{"compound": "SnPd2Y", "space_group": "No. 194", "method": "DFT-PBEsol", "remark": "without LO-TO splitting", "top zone-centre optical mode [1/cm]": 185}
{"compound": "La2AsTe", "space_group": "P4/mmm", "method": "MACE-MPA-0 (machine-learned potential)", "remark": "without LO-TO splitting", "top zone-centre optical mode [1/cm]": 157}
{"compound": "SnAuNiSb", "space_group": "No. 156", "method": "MACE-MPA-0 (machine-learned potential)", "remark": "without LO-TO splitting", "top zone-centre optical mode [1/cm]": 191}
{"compound": "Zn4CdS2Te3", "space_group": "No. 8", "method": "Stillinger-Weber (force field)", "remark": "without LO-TO splitting", "top zone-centre optical mode [1/cm]": 426}
{"compound": "Rh4Sc5La", "space_group": "No. 123", "method": "PET-OMat-S (machine-learned potential)", "remark": "without LO-TO splitting", "top zone-centre optical mode [1/cm]": 327}
{"compound": "FeCo5Ni2", "space_group": "I4/mmm", "method": "MACE-MPA-0 (machine-learned potential)", "remark": "without LO-TO splitting", "top zone-centre optical mode [1/cm]": 244}
{"compound": "NaBTiO4", "space_group": "I-4", "method": "DFT-PBEsol", "remark": "without LO-TO splitting", "top zone-centre optical mode [1/cm]": 963}
{"compound": "In2Rh", "space_group": "No. 189", "method": "PET-OMAD-S (machine-learned potential)", "remark": "without LO-TO splitting", "top zone-centre optical mode [1/cm]": 197}
{"compound": "Mo3VNb", "space_group": "No. 63", "method": "PET-MAD-S 1.6 (machine-learned potential)", "remark": "without LO-TO splitting", "top zone-centre optical mode [1/cm]": 263}
{"compound": "GaNiRuMn", "space_group": "No. 216", "method": "MACE-MPA-0 (machine-learned potential)", "remark": "without LO-TO splitting", "top zone-centre optical mode [1/cm]": 213}
{"compound": "IrFr3F6", "space_group": "No. 225", "method": "DFT-PBEsol", "remark": "without LO-TO splitting", "top zone-centre optical mode [1/cm]": 544}
{"compound": "Mo2TiSiC4", "space_group": "No. 156", "method": "PET-OMAD-S (machine-learned potential)", "remark": "doubtful: it relaxed to a cell whose proportions differ from the given one's by over 8%; without LO-TO splitting", "top zone-centre optical mode [1/cm]": 722}
{"compound": "AlIr3V2", "space_group": "No. 123", "method": "DFT-PBEsol", "remark": "without LO-TO splitting", "top zone-centre optical mode [1/cm]": 365}
{"compound": "InZn3Ca4", "space_group": "No. 139", "method": "PET-OMat-S (machine-learned potential)", "remark": "without LO-TO splitting", "top zone-centre optical mode [1/cm]": 182}
{"compound": "Sc3As2S", "space_group": "No. 71", "method": "DFT-PBEsol", "remark": "without LO-TO splitting", "top zone-centre optical mode [1/cm]": 291}
{"compound": "Al3IrCa3Si2", "space_group": "No. 189", "method": "rVV10", "remark": "without LO-TO splitting", "top zone-centre optical mode [1/cm]": 325}
{"compound": "SnZnO3", "space_group": "No. 30", "method": "MACE-MPA-0+D3(BJ) (machine-learned potential)", "remark": "without LO-TO splitting", "top zone-centre optical mode [1/cm]": 649}
{"compound": "Ga2MoNb2", "space_group": "No. 127", "method": "DFT-PBEsol", "remark": "without LO-TO splitting", "top zone-centre optical mode [1/cm]": 328}
{"compound": "MnMoNbTa", "space_group": "No. 99", "method": "PET-OMat-S (machine-learned potential)", "remark": "without LO-TO splitting", "top zone-centre optical mode [1/cm]": 262}
{"compound": "Al4AuSc5", "space_group": "No. 123", "method": "DFT-PBEsol", "remark": "without LO-TO splitting", "top zone-centre optical mode [1/cm]": 288}
{"compound": "VMgN2", "space_group": "No. 166", "method": "SevenNet-0 (machine-learned potential)", "remark": "without LO-TO splitting", "top zone-centre optical mode [1/cm]": 571}
{"compound": "CsHgFCl2", "space_group": "P21/m", "method": "DFT-PBEsol", "remark": "without LO-TO splitting", "top zone-centre optical mode [1/cm]": 401}
{"compound": "AuAsO3", "space_group": "No. 12", "method": "DFT-PBEsol", "remark": "without LO-TO splitting", "top zone-centre optical mode [1/cm]": 714}
{"compound": "SnIn3Au3", "space_group": "No. 148", "method": "PET-OMat-S (machine-learned potential)", "remark": "without LO-TO splitting", "top zone-centre optical mode [1/cm]": 136}
{"compound": "SnZrTe4", "space_group": "No. 74", "method": "DFT-PBEsol", "remark": "without LO-TO splitting", "top zone-centre optical mode [1/cm]": 198}
{"compound": "Ti6VRh5", "space_group": "Cmmm", "method": "MACE-MPA-0 (machine-learned potential)", "remark": "without LO-TO splitting", "top zone-centre optical mode [1/cm]": 291}
{"compound": "Al8CuRh2", "space_group": "No. 12", "method": "DFT-PBEsol", "remark": "without LO-TO splitting", "top zone-centre optical mode [1/cm]": 531}
{"compound": "ZrTiCrN3", "space_group": "No. 107", "method": "PET-OMat-S (machine-learned potential)", "remark": "without LO-TO splitting", "top zone-centre optical mode [1/cm]": 613}
{"compound": "SnHfS4", "space_group": "No. 11", "method": "SevenNet-0+D3(BJ) (machine-learned potential)", "remark": "without LO-TO splitting", "top zone-centre optical mode [1/cm]": 324}
{"compound": "Au4Mg5Ge", "space_group": "No. 123", "method": "DFT-PBEsol", "remark": "without LO-TO splitting", "top zone-centre optical mode [1/cm]": 278}
{"compound": "MoNb2Ti", "space_group": "No. 225", "method": "DFT-PBEsol", "remark": "without LO-TO splitting", "top zone-centre optical mode [1/cm]": 239}
{"compound": "InAu3Sc4", "space_group": "No. 166", "method": "PET-MAD-S 1.6 (machine-learned potential)", "remark": "without LO-TO splitting", "top zone-centre optical mode [1/cm]": 222}